DFT results

crystal	space group	system	method	remark	result
Zr2CIn MAX phase	P6_3/mmc, no. 194	-	r2SCAN	-	N(E) within ~0.2 eV of EF 0.268 states/eV per atom
Zr3Mn	Cmmm, no. 65	same cell size and shape as Ti3Mn	PBEsol	-	N(E) within ~0.2 eV of EF 1.062 states/eV per atom; average Fermi velocity 3.565 10⁵ m/s
Nb4AsP3	Cm	+3% biaxial strain in the (001) plane	r2SCAN+rVV10	doubtful	N(E) within ~0.2 eV of EF 0.130 states/eV per atom
NiAgIn	P3m1, no. 156	-	rSCAN	-	N(E) within ~0.2 eV of EF 0.464 states/eV per atom
Sn2C3Si3	Cm, no. 8	under uniaxial strain of +2.25% in the [001] direction	PBEsol	-	N(E) within ~0.2 eV of EF 0.182 states/eV per atom; strain energy per atom 3.752 meV per atom; stress along the uniaxial loading direction (positive for tension) 3.148 GPa
VIr2NiSi4	Pm	on the lattice of TiIr2NiSi4	PW91	-	N(E) within ~0.2 eV of EF 0.493 states/eV per atom
ordered Hf0.4Ti0.6N	R-3m, no. 166	under uniaxial strain of -1.5% in the [0001] direction	PBEsol	-	N(E) within ~0.2 eV of EF 0.389 states/eV per atom
ordered Ta0.75Nb0.25C	Pmm2, no. 25	under uniaxial strain of +1.5% in the [001] direction	r2SCAN	-	N(E) within ~0.2 eV of EF 0.814 states/eV per atom
hcp silver	-	-	PBE	-	N(E) within ~0.2 eV of EF 0.284 states/eV per atom; average Fermi velocity 13.45 10⁵ m/s
SrCa6Cd	P4/mmm, no. 123	-0.8% isotropic strain within the (001) plane	PBEsol	-	N(E) within ~0.2 eV of EF 1.099 states/eV per atom; strain energy per atom 0.371 meV per atom; mean in-plane normal stress in the tension-positive convention -0.127 GPa
HfVTiN3	P3m1, no. 156	same cell size and shape as HfZrTiN3	PBE	-	N(E) within ~0.2 eV of EF 0.560 states/eV per atom
ordered Nb0.5Ta0.5Si	Pmmm, no. 47	-	PBE+SOC	-	N(E) within ~0.2 eV of EF 0.469 states/eV per atom; average Fermi velocity 7.227 10⁵ m/s